Computed values

HSE run on Ga3Ir3TiHf2Mg3 in No. 44 finished: average distance from Hf to its 8 nearest neighbors = 2.773 angstrom
GGA-PBEsol run on ordered Hf0.5Ti0.5Ta4Mo in No. 2 finished: average distance from Hf to its 8 nearest neighbors = 2.875 angstrom
r²SCAN run on Sc3HfZr2Ru6 in Immm finished: average distance from Hf to its 8 nearest neighbors = 2.783 angstrom
r²SCAN run on In3Co3Ir3Hf2Lu in No. 44 (remark: not the ground state) finished: average distance from Hf to its 8 nearest neighbors = 2.752 angstrom